Calculations on platinum impurity atoms dissolved in NbN [P-6m2] (rich limits from the elemental reference phases or the onset of spontaneous vacancy formation, neglecting secondary compound phases) with RPBE on r2SCAN geometries (remark: the same calculation in r2SCAN missed its lab check) yield a Nb-rich equilibrium activation enthalpy of diffusion via V_Nb, with its most stable site as the zero of energy of 5.11 eV, an activation energy for N-vacancy-mediated diffusion at equilibrium under Nb-rich conditions, referenced to the most stable site of 6.37 eV, an activation energy for Nb-vacancy-mediated diffusion at equilibrium under N-rich conditions, referenced to the most stable site of 3.20 eV and a N-rich equilibrium activation enthalpy of diffusion via V_N, with its most stable site as the zero of energy of 12.10 eV.